* nickel disilicide (space group Fm$\bar{3}$m), decohesion between adjacent (110) planes, cubic fluorite lattice, fracture between atomic layers initially separated by 1.90 Å, both terminating layers containing nickel and silicon: r2SCAN rigid-body separation energy E$_{sep}$ at a crack opening of 0.15 Å 0.122 J/m^2, rigid-body separation energy E$_{sep}$ at a crack opening of 0.3 Å 0.412 J/m^2, rigid-body separation energy E$_{sep}$ at a crack opening of 0.45 Å 0.764 J/m^2, rigid-body separation energy E$_{sep}$ at a crack opening of 0.6 Å 1.114 J/m^2, rigid-body separation energy E$_{sep}$ at a crack opening of 0.8 Å 1.515 J/m^2, rigid-body separation energy E$_{sep}$ at a crack opening of 1.05 Å 1.893 J/m^2
* reaction cyclo[CH2CH2CH2CH2CH2]* → cyclo[CH2CH2CH2CH2CH]* + H* on Al-terminated γ-TiAl(110): harmonic transition-state theory on RPBE//rev-vdW-DF2 log10 of the reverse rate constant in s⁻¹ at 300 °C, per site at unit coverages 2.5, log10 of the reactive sticking coefficient at 300 °C -19.2
* indium gallium zinc oxide (space group R3m), point defect Co$_\text{Ga}$, ordered supercell, q = 0, 2 unpaired spins: PBEsol on-site force constant of Co along the softest direction 19.5 eV/Å², on-site force constant of Co along the intermediate principal axis 19.5 eV/Å², Co self-force constant along the stiffest principal axis 20.1 eV/Å²
* amorphous In-Zn oxide (In:Zn = 1:5), O atom (bonded to 1 In and 3 Zn; 2.84 Å from the defect) at an O vacancy (charge 0; the missing O was bonded to 4 Zn; nearest metals Zn at 1.7 Å, Zn at 1.9 Å, Zn at 2.1 Å, Zn at 2.8 Å and Zn at 2.9 Å): HSE06 on r2SCAN geometries (remark: such values missed their lab check; a learned potential made the glass; it may ionize in a larger cell) electric quadrupole coupling constant C_Q of the O-17 nucleus -1.36 MHz
* HfCp(NMe2)3 adsorbed on bare monoclinic ZrO2(-111), coverage 0.75 per nm², intact: r2SCAN+rVV10 surface distortion energy 1.55 eV, E(adsorbate in adsorbed geometry) − E(relaxed free adsorbate) 3.54 eV, interaction energy between the deformed adsorbate and the deformed surface -7.77 eV, nonlocal correlation contribution to the adsorption energy (dispersion) -1.21 eV
* hydroxylated (101) surface of α-cristobalite SiO$_2$, 4.9 OH nm⁻², all single silanols, reaction O-H* + SiMe2(NMe2)2 → O-SiMe(NMe2)2* + CH4 (first ligand exchange), 1.63 nm² simulation cell: r2SCAN+rVV10 transition-state Bader charge of the reacting O atom -1.58 e, transition-state Bader charge of the reacting H atom 0.19 e, transition-state Bader charge of the reacting Si atom 3.00 e, transition-state Bader charge of the reacting C atom -0.35 e
* CuAl (space group C2/m), off-center Cl on the Al site, Al site, Wyckoff position 4i, nearest neighbor Cu at 2.43 Å, β = 125°: r2SCAN + defect scattering theory (remark: not checked against measurements) isotropic average of the dilute-limit defect resistivity per at.% 23.7 μΩ cm per at.%, a-axis residual resistivity per atomic percent in the dilute limit 29.3 μΩ cm per at.%, dilute-limit defect resistivity per at.% for current along b 18.7 μΩ cm per at.%, c-axis residual resistivity per atomic percent in the dilute limit 22.1 μΩ cm per at.%
* the reaction CO* → C* + O* on Mo(110) precovered with 7.1 CO per nm², 1.12 nm² cell: harmonic transition-state theory on rev-vdW-DF2 (remark: this method missed its lab check on clean surfaces' barriers; the barrier may be too high, as the path starts above the reactants' lowest state) log10(k$_1$/s⁻¹), forward step, T = 200 °C 0.4, log10(k$_1$/s⁻¹), forward step, T = 300 °C 2.4, log10(k$_1$/s⁻¹), forward step, T = 400 °C 3.8
* gas-phase EI fragmentation MoHCl$_4$ + e⁻ → [MoHCl$_3$]⁺ + Cl + 2e⁻: ωB97M-V//ωB97X-D3(BJ) (remark: not checked against measurements) 0 K thermochemical threshold energy 11.21 eV
* formation of surface-bound cyclopentadiene and H* from cyclo[CH$_2$CH$_2$CHCHCH]* on NiSi(111) terminated by both nickel and silicon: rev-vdW-DF2 (remark: this method missed its lab check) activation barrier relative to the adsorbed reactant 1.30 eV
* CsCl-type LuIr, r²SCAN geometry: LAK ballistic-limit conductance per cross-sectional area, current crossing the (001) plane 0.297 ×10¹⁵ S/m², ballistic-limit conductance per cross-sectional area, current crossing the (110) plane 0.341 ×10¹⁵ S/m², ballistic-limit conductance per cross-sectional area, current crossing the (111) plane 0.361 ×10¹⁵ S/m²
* gas-phase DEA pathway from ScBr$_2$(NH$_2$) to the fragment anion NH$_2$⁻ and its neutral counterpart ScBr$_2$: B2GP-PLYP-D3(BJ)//ωB97X-D3(BJ) (remark: not checked against measurements) 0 K thermochemical threshold energy 3.82 eV
* [In(C$_2$H$_4$NO$_2$)(OH)(H$_2$O)$_3$]+ (solvent: water), distorted octahedral, singlet, ligand bound by 1 amine N and 1 carboxyl O; ligand, in any protonation state: glycinate: ωB97M-V/SMD//B3LYP-D4 with no outer waters In-O(carboxyl) bond order (Wiberg) 0.37, WBI of the In–N bond to the ligand's amino group 0.35, In–hydroxido Wiberg BO 0.60, lowest In–O(H2O) WBI 0.26, highest Wiberg bond index (WBI) between In and a coordinated water molecule 0.27
* elementary step Ti(NH)Br* → Ti(NH)* + Br* at the N/Ti-terminated (100) surface of TiN: harmonic transition-state theory on r2SCAN+rVV10//rev-vdW-DF2 (remark: the same calculation in rev-vdW-DF2 missed its lab check on barriers) log10(k$_1$/s⁻¹), forward step, T = 200 °C -2.3, log10(k$_1$/s⁻¹), forward step, T = 300 °C 0.3, log10(k$_1$/s⁻¹), forward step, T = 400 °C 2.2, log10 of the reverse rate constant in s⁻¹ at 300 °C, per site at unit coverages 12.7
* amorphous In-Ga-Zn oxide (In:Ga:Zn = 2:3:1), Ga atom (neighbours O at 1.80, 1.85, 1.89 and 1.89 Å; nearest metal Ga at 2.91 Å; 2.92 Å from the defect) at interstitial H (charge +1; as a hydroxyl; nearest metals Ga at 2.6 Å, Zn at 2.6 Å, Ga at 2.6 Å, Ga at 2.9 Å and Ga at 3.3 Å): HSE06 on r2SCAN geometries (remark: such values missed their lab check; a learned potential made the glass; the sign means little, as η is near 1) ⁷¹Ga quadrupole coupling C_Q (eQV_zz/h) -14.5 MHz, η$_Q$ 0.96
* gas-phase dissociative electron attachment e⁻ + InMe3(py) → InMe3⁻ + pyridine, py: pyridine: ωB97M-V//ωB97X-D3(BJ) (remark: not checked against measurements) 0 K thermochemical threshold energy 0.52 eV
* amorphous In-Ga-Zn-O (In:Ga:Zn = 1:4:1), O atom (bonded to 1 In and 3 Ga; to 1 In and 2 Ga without the defect; 2.91 Å from the defect) at an O vacancy holding two H (charge 0; as two H on metals; the missing O was bonded to 3 Ga; nearest metals Ga at 1.8 Å, Ga at 2.0 Å, Ga at 2.4 Å, Ga at 2.8 Å and Zn at 3.2 Å): LAK on r2SCAN geometries (remark: such values missed their lab check; a learned potential made the glass) electric quadrupole coupling constant C_Q of the O-17 nucleus 4.79 MHz
* gas-phase reaction TaF4Br → TaF3Br + F: a collision-limit estimate on ωB97M-V//PBE0-D3(BJ) (remark: not checked against measurements) log10 of the upper-bound first-order rate constant (s⁻¹) in the high-pressure limit at 200 °C -43.9, log10 of the upper-bound first-order rate constant (s⁻¹) in the high-pressure limit at 300 °C -33.1, log10 of the upper-bound first-order rate constant (s⁻¹) in the high-pressure limit at 400 °C -25.5
* Ru(0001) with one fcc-bound H atom per top-layer Ru atom, C atom (in C2H3; bonded to 2 H and C, and to Ru of the surface) of reacted C2H2 (turned into C2H3 (with H from the slab, on Ru)), adsorbed at an areal density of 0.99/nm²: PBEsol ΔSCF on r2SCAN+rVV10 geometries (remark: other products may be lower) Fermi-referenced C 1s XPS binding energy calibrated to a single measured peak 283.76 eV
* MIM capacitor with TiN(001) electrodes, amorphous HfO$_2$ and amorphous SiO$_2$ dielectrics and 1.7 added O per nm², O atom (bonded to 2 Hf at 2.09 to 2.31 Å, 1 Ti at 2.19 Å and 1 La at 2.34 Å; bonded to the added La; 2.1 Å into the amorphous HfO2 from the electrode's outer plane) at La on Hf's site (2.9 Å into the amorphous HfO2 from the electrode's outer plane) in a stack: PBEsol ΔSCF on r2SCAN geometries (remark: atoms' shifts narrowly missed their lab check; one small model of the interface; includes a wider rearrangement of the stack; the oxide's binding energies are probably too high) XPS binding energy of O 1s with respect to the Fermi level, calibrated to a single experimental line 530.66 eV
* gaseous MoH2Cl4, name: tetrachlorodihydridomolybdenum: ωB97X-D3(BJ) (remark: the neutral has a lower form) centre-to-ligand Mo–H distance 1.621 Å, shortest Mo–Cl bond length (central atom to ligand) 2.236 Å, longest Mo(center)–Cl(ligand) distance 2.282 Å, narrowest Cl–Mo–Cl angle 94 degrees, largest chlorine–molybdenum–chlorine bond angle 157 degrees, minimum bond angle θ(Cl–Mo–H) 80 degrees
* clean Si(100)-p(2×2) with buckled dimers, C atom (bonded to 3 H and N; one of 2 alike) of intact adsorbed SiH3(NMe2), adsorbed at an areal density of 0.85/nm²: HSE06 ΔSCF on r2SCAN+rVV10 geometries (remark: its lab check passed, but had no case like this; at best metastable, as a reacted form is lower) binding energy E$_b$ of the carbon 1s level with respect to the vacuum level of the surface without adsorbates (calibrated to one measured line) 290.99 eV
* homogeneous gas reaction MoOCl$_3$ + SiH$_4$ → MoH(SiH$_3$O)Cl$_3$ (addition route): ωB97X-D3(BJ) ΔS‡ (298 K, 1 bar, doublet path, vs. separated reactants) -154.0 J/(mol K), ZPE contribution to ΔH‡ relative to the separated reactants on the doublet surface 7.5 kJ/mol
* gas-phase ion-pair formation e⁻ + Al(SiMe3)Cl → Al(SiMe3)⁺ + Cl⁻ + e⁻: ωB97M-V//ωB97X-D3(BJ) (remark: not checked against measurements) 0 K thermochemical threshold energy 6.86 eV
* adsorbed SiF$_2$N(CH$_3$)$_2$ on Co/Si-terminated CoSi$_2$(110): rev-vdW-DF2 d(N_ads–Si_surf), shortest 2.04 Å, d(Si_ads–Co_surf), shortest 2.18 Å, nearest-neighbor distance from adsorbate Si to surface Si 2.76 Å, adsorbate C–N bond length 1.49 Å, adsorbate N–Si bond length 1.90 Å, adsorbate Si–F bond length 1.62 Å
* amorphous gallium-zinc oxide (1:5 Ga:Zn), O atom (bonded to 4 Zn; 3.51 Å from the defect) at an O vacancy (charge +2; the missing O was bonded to 1 Ga and 3 Zn; nearest metals Zn at 2.1 Å, Zn at 2.2 Å, Zn at 2.3 Å, Ga at 2.4 Å and Zn at 3.5 Å): LAK on r2SCAN geometries (remark: such values missed their lab check; a learned potential made the glass; includes a lasting rearrangement of the glass) electric quadrupole coupling constant C_Q of the O-17 nucleus -2.62 MHz
* α-alumina, point defect S$_\text{O}$, total magnetic moment 0 μB for q = +2 and 1 μB for q = +1: HSE06 (remark: one charge is never the lowest (negative U); a lower electronic state was found; one vibration describes it poorly; such values missed their lab check) mean number of phonons emitted (Huang–Rhys factor) on relaxing in charge state +2 from the charge +1 geometry 29, effective phonon energy ħΩ in charge state +2, along the +2/+1 configuration coordinate 76 meV, mean number of phonons emitted (Huang–Rhys factor) on relaxing in charge state +1 from the charge +2 geometry 83, effective phonon energy ħΩ in charge state +1, along the +2/+1 configuration coordinate 38 meV, emission FWHM at 0 K for electron capture in charge state +2 0.95 eV
* the bcc Mo(110) / Pmmn Cu3Al(100) junction, listed from the bottom up, matched at 10:3 surface cells, strained by up to 1.1%, each crystal's close-packed rows turned from the last one's by 5°: LAK + Landauer transport (remark: the same calculation in r2SCAN missed its lab check on sharp joins of pure metals; an idealized interface) area-specific resistance 1.68 fΩ m², electron reflection coefficient R (mean), bottom Mo side incidence 65.8 %, averaged electron reflection probability from the overlying Cu$_3$Al side 63.6 %, area-normalised Landauer conductance, G/A 0.3861 ×10¹⁵ S/m²
* gas-phase dissociative electron attachment e⁻ + PhEt → Ph⁻ + C2H5, parent molecule: ethylbenzene: PBE0-D3(BJ)//ωB97X-D3(BJ) (remark: not checked against measurements) 0 K thermochemical threshold energy 3.28 eV
* the gas-phase dissociative ionization e⁻ + GeMe2(iPr) → GeMe2⁺ + iPr + 2 e⁻: PBE0-D3(BJ)//ωB97X-D3(BJ) (remark: not checked against measurements) 0 K thermochemical threshold energy 9.51 eV
* tungsten (space group Im$\bar{3}$m), point defect Sb$_\text{W}$: PBEsol (remark: this method missed its lab check) change in defect formation energy at -1.5% volumetric strain under hydrostatic deformation 100 meV, change in defect formation energy at +1.5% volumetric strain under hydrostatic deformation -103 meV, strain-induced change in formation energy, (110) biaxial strain of -2% 134 meV, strain-induced change in formation energy, (110) biaxial strain of +2% -185 meV, formation energy relative to the unstrained crystal at -1% strain under [100] uniaxial stress 20 meV, formation energy relative to the unstrained crystal at +1% strain under [100] uniaxial stress -40 meV
* initially bare Ni(111), after adsorbing 9.6 Cl per nm², reaction 1/2 Cl2(g) → Cl(surface), 0.62 nm² cell: rev-vdW-DF2//r2SCAN+rVV10 (remark: r2SCAN+rVV10 missed its lab check) average ΔE of reaction over the coverage range from zero to the present coverage -1.64 eV, mean reaction energy between 6.4 nm⁻² and this coverage -0.55 eV